Computed values

We ran r2SCAN on Sc2RuGe2 (space group C2/m) and found that its shear modulus G is 61 GPa and its E is 156 GPa.

We ran r2SCAN+rVV10 on HgIBr (space group Pna21) and found that its shear modulus G is 4 GPa and its E is 11 GPa.

We ran r2SCAN on BaIrSnF (space group P4/nmm) and found that its shear modulus G is 28 GPa and its E is 72 GPa.

When ZrPdGe (space group P-62m) is calculated with r2SCAN, the shear modulus G is 68.2 GPa and the E is 179 GPa.